Computed values

- amorphous mixed oxide of indium, gallium and zinc in the atomic proportions 1:4:1, O atom (bonded to 2 Ga and 1 Zn; 3.97 Å from the defect) at interstitial H (charge -1; as a hydroxyl; nearest metals Zn at 2.7 Å, In at 2.7 Å, In at 3.1 Å, Zn at 3.2 Å and Ga at 3.3 Å): HSE06 on r2SCAN geometries (remark: such values missed their lab check; a learned potential made the glass; metals trap two of the electrons, and in HSE06 such forms are almost never as stable as charge +1) ¹⁷O quadrupole coupling constant (C_Q) 5.60 MHz
- amorphous In-Ga-Zn oxide (In:Ga:Zn = 10:1:1), O atom (bonded to 3 In and 1 Ga; 2.71 Å from the defect) at an O vacancy holding two H (charge 0; as two H on metals; the missing O was bonded to 3 In and 1 Ga; nearest metals Ga at 1.8 Å, In at 2.3 Å, In at 2.4 Å, In at 2.5 Å and In at 3.6 Å): r2SCAN meta-GGA (remark: such values missed their lab check; a learned potential made the glass; includes a lasting rearrangement of the glass) ¹⁷O quadrupole coupling constant (C_Q) -2.71 MHz, EFG asymmetry parameter η 0.14